DFT results

When a Si dangling bond (backed by two O and one Si) with added O near the interface of SiO2 on Si(001) (model 2) (at a depth of 0.9 Å in amorphous SiO2 from interface 1) is calculated with HISS (remark: one site in one model; the defect moves or rebonds away from this site; the site was built around H, so may be tight; a lower structure may be missing; the passivant also bonds to other atoms; not checked against measurements), the passivation energy relative to O2 molecules (negative if exothermic) with the Fermi level at Si midgap is -3.04 eV and the ΔEr of passivation by H2O releasing H2 (ΔEr < 0 exothermic), EF = midgap of Si is -0.29 eV.